According to r²SCAN+rVV10, the reaction O-W(NtBu)2(NMe2)* + H → O-W(NtBu)2* + HNMe2 (ligand's removal by a hydrogen atom; following O-H* + W(NtBu)2(NMe2)2 → O-W(NtBu)2(NMe2)* + HNMe2; the grafted W is bonded to one O of the surface) on α-cristobalite SiO2(101) with a single-silanol density of 4.9 nm⁻² (1.63 nm² surface cell) has an E_HOMO − E_vac of the slab after the reaction step with any gaseous product removed of -5.45 eV, a slab ε_LUMO referenced to the vacuum level (after the step, any evolved gas removed) of -2.90 eV and a post-step minus pre-step surface dipole moment per cell (outward positive, any released gas excluded) of -0.23 e Å. According to r²SCAN+rVV10, the etch step F2(g) → F (on the site's neighbour Si) + F (on the site's own Si), with the surface's Si-Si parted (the first reaction of F2 near the Si-Si back bond of (*Si)(*SiH)SiF2; once the site has reacted with 1 HF) on H-terminated Si(110) (one H per surface Si atom) (1.25 nm² supercell) (remark: its k-points omit Γ, so the gap may be too wide) has an E_HOMO − E_vac of the slab before reaction of -5.50 eV and a slab conduction band minimum (CBM) including surface states, relative to vacuum, before reaction of -3.45 eV.